Within r2SCAN+rVV10, CsAuBr₄ [P2₁/c, No. 14] is found to have an electric field gradient Vzz at Au of 4.70 ×10²¹ V/m² and a η of the EFG at Au of 0.52.

Ba₂AuAl₆Si₄ [R-3m, No. 166] was studied in r2SCAN, where its electric field gradient Vzz at Au equals -5.92 ×10²¹ V/m² and its η of the EFG at Au equals 0.00.

Within r2SCAN, Sr₈MgZn₂ [C2/m, No. 12] is found to have an electric field gradient Vzz at Mg of -0.75 ×10²¹ V/m², a η of the EFG at Mg of 0.64, an abs(CQ) for Mg of 3.62 MHz, a highest Mg NQR frequency of 1.02 MHz, an electric field gradient Vzz at Zn of 2.61 ×10²¹ V/m² and a η of the EFG at Zn of 0.08.

Within r2SCAN, Ti₂Rh₅Ir [Pbam, No. 55] is found to have an electric field gradient Vzz at Ir of -7.06 ×10²¹ V/m² and a η of the EFG at Ir of 0.16.